First-principles data

| Formula | Space group | Theory | Result |
|---|---|---|---|
| MnC2O4·2H2O | C2/c | r2SCAN+U+rVV10 | largest atomic moment 4.28 μB; magnetisation 0.00 T; lead of parallel spins over the best other order -4 meV per magnetic atom |
| TcBe3 | P63/mmc, hexagonal | GGA-PBE | net moment 0.00 μB per atom |
| SrPd3O4 | Pm-3n, cubic | r²SCAN | energy of formation -1.31 eV per atom |
| Mn2Co4SbAs | P4/mmm, tetragonal | r²SCAN | largest atomic moment 3.60 μB; magnetisation 1.39 T; size of the spin polarisation at Fermi level 100 %; lead of parallel spins over the best other order 193 meV per magnetic atom |
| NaLi4TaO5 | C2/m, monoclinic | r²SCAN | net moment 0.00 μB per atom |
| LiCo3N | Pm-3m, cubic | r²SCAN | density 6.25 g/cm³; energy above competing phases 135 meV/atom; cohesive energy 4.14 eV/atom; states at Fermi level 0.18 per eV per atom |
| CaNi5Sn2 | I4/mcm | r2SCAN+rVV10 | volume 16.4 Å³ per atom |
| Mg3BN3 | P-6m2 | r²SCAN | energy of formation -1.03 eV per atom |
| SrFeO4 | I41/a | r2SCAN+U | volume 13.8 Å³ per atom |
| Tl2AuBr3 | R-3 | r2SCAN+rVV10 | volume 29.0 Å³ per atom |
| ThMnSiC | P4/nmm, tetragonal | r²SCAN | net moment 0.00 μB per atom |
| CeCo2P4 | I4/mmm, tetragonal | r²SCAN | density 5.63 g/cm³; energy above competing phases 115 meV/atom; cohesive energy 4.62 eV/atom; states at Fermi level 0.49 per eV per atom |
| LiMn2GeN | P4/mmm, tetragonal | r²SCAN | spin polarisation of a current along its best direction 33 %; largest altermagnetic splitting 1.88 eV; mean altermagnetic splitting 0.542 eV; lead of the best altermagnetic order over the best other 53.4 meV per magnetic atom |
| FeMoO(PO4) | C2/c, monoclinic | r2SCAN+U | calculated least direct gap 3.26 eV |
| LaZn13 | Fm-3c | r²SCAN | density 7.51 g/cm³; energy above competing phases -19 meV/atom; cohesive energy 1.90 eV/atom; states at Fermi level 0.23 per eV per atom |
| K2YCuSb2 | P-4m2, tetragonal | HSE | calculated band gap 1.69 eV |